Calculated properties

| Compound | Symmetry | System | Method | Remark | Result |
|---|---|---|---|---|---|
| gas-phase protolysis MgCp2 + HCOOH → Mg(HCOO)Cp + CpH | - | - | PW6B95-D3(BJ)//ωB97X-D3(BJ) | - | ΔH_rxn at 298 K -59.1 kJ/mol |
| amorphous InGaZnO₄ with 6.9 OH/nm² | - | reaction O-Hf(C5H5)(NMe2)2* + H2O → O-Hf(C5H5)(NMe2)(OH)* + HNMe2 (co-reactant's ligand exchange; following O-H* + HfCp(NMe2)3 → O-Hf(C5H5)(NMe2)2* + HNMe2; the grafted Hf is bonded to two O of the surface), 1.16 nm² surface cell | r²SCAN+rVV10 | one patch of a glass that a learned potential made; the saddle may be that of another motion | Bader partial charge of the reacting gallium atom at the transition state 1.89 e; Bader partial charge of the reacting hafnium atom at the transition state 2.50 e; Bader partial charge of the reacting nitrogen atom at the transition state -1.20 e; Bader partial charge of the reacting oxygen atom at the transition state -1.20 e; Bader partial charge of the reacting hydrogen atom at the transition state 0.62 e |
| hafnon (hafnium(IV) silicate) | - | P–P defect pair (P_Si–P_Si), charge -1, spin 1/2, about C1 symmetry, nucleus: Si with 4 O at 1.61 to 1.63 Å, 5.48 Å from the atom with the most spin | HSE06 | this charge is never the stable one | Voronoi spin population of the atom 0.001 electrons |
| 2H-WSe2 (P63/mmc) with Tc on 4.17% of the W sites (6.7×10²⁰ cm⁻³) | - | bulk layered crystal, periodic array of neutral dopants, at the undoped r2SCAN+rVV10 lattice, site symmetry mm2, no spin-orbit coupling | r²SCAN on r²SCAN+rVV10 geometries | not checked against measurements; another form is close in energy, and other methods may prefer it | shift on doping of the fourth-lowest level into which the conduction band edge splits (majority spin) 0.039 eV; spectral weight of the fourth-lowest level into which the conduction band edge splits (majority spin) 18 %; shift on doping of the fifth-lowest level into which the conduction band edge splits (majority spin) 0.132 eV; spectral weight of the fifth-lowest level into which the conduction band edge splits (majority spin) 13 % |
| P21/c Hf₀.₅Zr₀.₅O₂ with 12.5% of the cations replaced by Ti | - | film constrained in plane to the (111) net of the polar phase, biaxially strained by -2%, own lowest-energy orientation, alloy modeled by one Hf₁₄Zr₁₄Ti₄O₆₄ SQS | PBEsol | not checked against measurements; the monoclinic phase is strongly distorted | theoretical electronic band gap (counting any defect levels) 3.16 eV |
| amorphous In-Ga mixed oxide with a molar In-to-Ga ratio of 1:5 | - | O atom (bonded to 3 Ga; 2.88 Å from the defect) at an O vacancy holding one H (charge -1; as H on metal; the missing O was bonded to 3 Ga; nearest metals Ga at 1.4 Å, Ga at 1.9 Å, Ga at 2.0 Å, Ga at 3.2 Å and Ga at 3.5 Å) | LAK on r²SCAN geometries | such values missed their lab check; a learned potential made the glass; metals trap two of the electrons, and in HSE06 such forms are almost never as stable as charge +1 | ¹⁷O C_Q 5.45 MHz |
| rhombohedral BaTiO3 | R3m | Fe on Ba's site | HSE06 | less sure for a partly filled d or f shell; the carriers may be the host's own; a charge may not be stable; the host's gap is unsure; this method missed its lab check | (0/-2) transition level below the conduction band 0.61 eV |
| IrSi deposition on the Si-terminated (011) face of IrSi (indexed with b < a < c) by thermal ALD with successive exposures to IrH(PF₃)₄, Si₂Cl₆ and H₂ | - | doses: 10 Pa for 2 s then 100 Pa for 10 s then 100 Pa for 10 s, with 5 s purges | a mean-field microkinetic model on r²SCAN+rVV10//rev-vdW-DF2 (worse than guessing on published processes) | this model missed its lab check; growth from the precursor alone may be false; some by-products' volatility is assumed; saturation is unsure, as dense layers rebuild the surface; no growth of IrSi, with solid IrP2 favoured; that may be false, as this functional puts deposition too far uphill | net number of Ir atoms deposited per unit area per cycle at 200 °C 0.00 atoms/nm²; net number of Si atoms deposited per unit area per cycle at 200 °C -0.0055 atoms/nm² |
| bare TiN(100) facet | - | reaction AlMe2(OiPr) → AlMe(OiPr)* + Me* (dissociative adsorption), 1.16 nm² surface cell | transition-state theory on RPBE//r²SCAN+rVV10 | r2SCAN+rVV10 missed its lab check on barriers; its electronic state is in doubt | base-10 logarithm of the rate constant (s⁻¹) at 100 °C, with the adsorbed state as the initial state -10.6; base-10 logarithm of the rate constant (s⁻¹) at 200 °C, with the adsorbed state as the initial state -5.5; base-10 logarithm of the rate constant (s⁻¹) at 300 °C, with the adsorbed state as the initial state -2.2; base-10 logarithm of the rate constant (s⁻¹) at 400 °C, with the adsorbed state as the initial state 0.1 |
| Pt(CH3)3Cp adsorbed on Si-terminated PtSi(011) (axes b < a < c) precovered with 3.8 N(CH3)2 per nm² | - | 1.58 nm² cell | r²SCAN+rVV10//rev-vdW-DF2 | the same calculation in rev-vdW-DF2 missed its lab check on clean surfaces | formation energy (against Pt(CH3)3Cp(g)) -0.60 eV |
| SiO₂(0001) (α-quartz, bare, siloxane termination) | - | reaction SiH(NMe2)3 → SiH(NMe2)2* + NMe2* (dissociative adsorption), 1.44 nm² supercell | RPBE//r²SCAN+rVV10 | r2SCAN+rVV10 missed its lab check on barriers; may be largely strain | activation energy from the adsorbed state 4.40 eV; energy of the activated complex with the isolated reactants taken as zero 4.76 eV; overall ΔE‡ (greatest rise from any state to any that follows it) 4.76 eV |
| Mn_3 cluster on the clean InP(110) surface | - | without surface reaction | rev-vdW-DF2 | the same calculation in r2SCAN+rVV10 missed its lab check; an atom lies within the surface; rests on an intact structure that is metastable against reacting with the surface; the flat form isn't level | energy of the heaped or upright form relative to the flat-lying form 0.15 eV |
| a rearranged form of amorphous Al2O3 with F, after adsorbing 5.4 HF per nm² | - | 1.11 nm² cell | RPBE//r²SCAN+rVV10 | a rebuilt layer, which a real surface needn't reach; one patch of a glass that a learned potential made | vacuum-level shift ΔE_vac from the unmodified surface, with the slab-interior potential as reference -1.01 eV |
| V_O defect in the vicinity of the interface between a-Al₂O₃ and the (11-20) surface of ZnO | - | 3-coordinated site (all Al) in amorphous Al₂O₃, 5.3 Å away from interface 1 | HISS | one site in one model; includes a wider rearrangement of the stack; not converged with the cell's size; a lower structure may be missing; the same calculation in HSE06 missed its lab check | spacing of the (q/q−1) and (q+1/q) charge transition levels, U_eff = ε(q/q−1) − ε(q+1/q), at q = +1 -1.83 eV |
| cubic zinc-blende Al₀.₇₅Sc₀.₂₅N with 2.08% of the cations substituted by Zn and 2.08% by Hf | - | no applied stress, one SQS realization with cell contents Al₃₄Sc₁₂HfZnN₄₈ | r²SCAN+rVV10 | - | average Bader charge per Al atom 2.48 e; average Bader charge per Sc atom 1.87 e; average Bader charge per Zn atom 1.04 e; average Bader charge per Hf atom 2.30 e; average Bader charge per N atom -2.30 e |
| gas-phase adduct of PtClF(CO)₂ with HF preceding protonolysis to PtF₂(CO)₂ and HCl | - | multiplicity: singlet | PW6B95-D3(BJ)//ωB97X-D3(BJ) | not checked against measurements | relative enthalpy at 298 K (vs. separated reactants) -40.0 kJ/mol |